Calculated properties

With r2SCAN + T-matrix, we obtain for a Ca-for-Ga substitution in rhombohedral ZnInGaO4 (R3m) (modeled as ordered, charge state q = -1) (remark: not checked against measurements; the defect's scattering is probably a little low; a charged defect's resonance can depend on the cell's size; the real, disordered material conducts heat much less well) a lowest resonant phonon-scattering frequency (sharp or broad, from the scattering phase shifts) of 2.4 THz.
With HSE06, we obtain for a C-for-B substitution paired with a B-site vacancy in zinc-blende BN (charge 0, spin 1, about Cs symmetry, nucleus: B with 4 N at 1.51 to 1.60 Å, 4.01 Å from the atom with the most spin, mean of 2 alike) a quadrupole coupling eQVzz/h of ¹¹B of -0.68 MHz, a field-gradient asymmetry η of 0.60, a net spin on the atom (in its Voronoi cell) of -0.003 electrons, a net s spin on the atom (in its PAW sphere) of -0.003 electrons and a net p spin on the atom (in its PAW sphere) of -0.009 electrons.
Calculations on Sb randomly substituted for Mo in cubic Mo (Im-3m) (N_defects/N_sites = 3.0/100, static ions, directional average) with r2SCAN + Kubo-Greenwood on PBEsol geometries yield a residual resistivity of 23.8 μΩ cm and a residual resistivity per defect concentration of 7.9 μΩ cm per % of sites.
Calculations on those unreacted Si-H bonds that were held in place (3 per cell) around the step Si-H* + Hf(NEtMe)4 → Si-Hf(NEtMe)3* + HNEtMe on Si0.5Ge0.5(100)-(2×1) with the single dangling bond of every dimer atom passivated by H (simulation cell of 1.2 nm²) with finite-field PBEsol (remark: not checked against measurements; one random arrangement of the alloy; each bond is taken as a local mode) yield a summed infrared intensity of their stretches (before the step, field normal to the surface) of 39 km/mol.
Calculations on Ga-doped InP (F-43m, 6.25% of In sites substituted, 1.2×10²¹ cm⁻³) (periodic dopant array, charge state q = 0, cell fixed to the undoped r2SCAN+rVV10 lattice, no SOC) with r2SCAN (remark: not checked against measurements) yield a number of free carriers per dopant in the host's bands of 0.00.
Calculations on the Al primary knock-on atom (PKA) in cubic AlSb (F-43m) (one simulation of a primary knock-on atom with 4 bonds to antimony, 0 K cell of 144 atoms, launched with 24.8 eV roughly 3° off [-1-1-1] and 68° from head-on toward a bonded neighbor, launch line passing 2.3 Å from the antimony atom 4.6 Å ahead) with r2SCAN molecular dynamics yield a distance of the struck atom from its site (at 3.39 fs) of 0.45 Å, a distance of the struck atom from its site (at 5.1 fs) of 0.67 Å, a distance of the struck atom from its site (at 7.7 fs) of 1.01 Å, a distance of the struck atom from its site (at 11.21 fs) of 1.46 Å, a distance of the struck atom from its site (at 16.56 fs) of 2.13 Å and a distance of the struck atom from its site (at 23.91 fs) of 3.03 Å.
With r2SCAN-D4//ωB97X-D3(BJ), we obtain for the bimolecular gas-phase exchange SnCl2 + SiH2I2 → SnClI + SiH2ClI (remark: not checked against measurements) a reaction enthalpy at 298 K of -27.4 kJ/mol.
Calculations on an O atom (bonded to 4 Zn; 3.38 Å from the defect) at an O vacancy (charge 0; the missing O was bonded to 4 Zn; nearest metals Zn at 1.7 Å, Zn at 1.8 Å, Zn at 1.9 Å, Zn at 2.1 Å and Zn at 3.2 Å) in amorphous In-Zn oxide (In:Zn = 1:5) with LAK on r2SCAN geometries (remark: such values missed their lab check; a learned potential made the glass; it may ionize in a larger cell; the sign means little, as η is near 1) yield a quadrupole coupling C_Q of ¹⁷O of 3.61 MHz.
With HSE06 on r2SCAN geometries, we obtain for an O atom (bonded to 1 In, 2 Ga and 1 Zn; 3.03 Å from the defect) at interstitial H (charge -1; as a hydroxyl; nearest metals Ga at 2.4 Å, Ga at 2.5 Å, Zn at 2.5 Å, In at 2.7 Å and In at 2.7 Å) in amorphous In-Ga-Zn oxide (In:Ga:Zn = 3:2:1) (remark: such values missed their lab check; a learned potential made the glass; it may ionize in a larger cell; metals trap two of the electrons, and in HSE06 such forms are almost never as stable as charge +1) a quadrupole coupling C_Q of ¹⁷O of -2.73 MHz.
Calculations on the oxidative addition reaction Pt(CH3)2 + SiHCl3 → PtH(SiCl3)(CH3)2 in the gas phase with transition-state theory with Eckart tunneling on CCSD(T)//ωB97X-D3(BJ) (remark: the same calculation in ωB97M-V missed its lab check on rates; in ωB97M-V at 300 °C it's limited by collisions, so only an upper bound; overstated, as the saddle lies below the reactants; may be far slower at low pressure; its basis overbinds saddles with such heavy atoms, so the barrier is probably too low) yield a log10 of the rate constant in cm³ molecule⁻¹ s⁻¹ (100 °C, high-pressure limit) of -9.6, a log10 of the rate constant in cm³ molecule⁻¹ s⁻¹ (200 °C, high-pressure limit) of -9.6, a log10 of the rate constant in cm³ molecule⁻¹ s⁻¹ (300 °C, high-pressure limit) of -9.5 and a log10 of the rate constant in cm³ molecule⁻¹ s⁻¹ (400 °C, high-pressure limit) of -9.5.
With r2SCAN with HSE06 band edges + a hydrogenic model with r2SCAN's band mass, we obtain for Gd on Sr's site in Aurivillius-phase SrBi2Ta2O9 (Cmc21) (remark: the host's gap is unsure; this method missed its lab check; 4f levels left out) a transition level above valence band (+1/0) of 3.77 eV and a transition level below conduction band (+1/0) of 0.00 eV.
With HSE06 on r2SCAN geometries, we obtain for a Ga atom (bonded to 4 O at 1.83 to 1.87 Å) (the lower in coupling of 2 such) in amorphous ternary oxide containing gallium and zinc in a mole ratio of 2 to 1 (defect-free, melt-quenched sample 3) (remark: such values missed their lab check; a learned potential made the glass) a quadrupole coupling C_Q of ⁷¹Ga of -16.8 MHz.
With r2SCAN, we obtain for cleavage through a sheet of Ir on Co sites in the (111) plane of CoSi2 (Fm-3m) (fluorite-type structure, 2.05 Ir per nm² or 1 per 4 primitive cells of the plane, neutral cell, cut between atomic planes 1.53 Å apart, with Si outermost on both sides) a traction (at a rigid opening of 2.2 Å) of 1.99 GPa.
With PBEsol, we obtain for the band of the antisymmetric Hf-O stretch of O bonded to three Hf and Mo (mixed with the Hf-O stretch of OH bonded to two Hf; the higher in wavenumber of 2 such; one mode per cell) at the reacting site after the step O-H* + MoF6 → O-MoF5* + HF on hydroxylated (-111) surface of monoclinic HfO2 with 2.3 terminal OH/nm² and 2.3 bridging OH/nm² (simulation cell of 1.3 nm²) (remark: such values missed their lab check in r2SCAN+rVV10; other bonds also changed, which the equation doesn't show; the product may have lower forms; less sure, as it couples to atoms that were held) a harmonic wavenumber of 592 cm-1.
Calculations on Si–N bond cleavage by aqueous H2F3⁻ in the silicon nitride cluster model Si(NHSiH3)F2-NHSiH3 (microsolvated by 3 extra waters, 1 mol/L etchant, associative route) with LC-ωPBE-D3(BJ)/SMD//B3LYP-D4 (remark: this method missed its lab check; no saddle was found, so a constrained structure stands in for it) yield a Gibbs energy of the fifth transition state relative to the separated reactants (Si-N breaks, 25 °C) of -20.3 kJ/mol.
With harmonic transition-state theory on optB88-vdW//rev-vdW-DF2, we obtain for the reaction Ir(hfac)* → Ir* + hfac* on Ir(100) (hfac: hexafluoroacetylacetonate) (remark: the same calculation in rev-vdW-DF2 missed its lab check on barriers; an earlier saddle may be higher; no saddle was found on the path) a log10 of the forward rate constant in s⁻¹ (200 °C) of 5.9, a log10 of the forward rate constant in s⁻¹ (300 °C) of 7.3, a log10 of the forward rate constant in s⁻¹ (400 °C) of 8.4 and a log10 of the backward rate constant in s⁻¹ (300 °C, per site at unit coverages) of 5.3.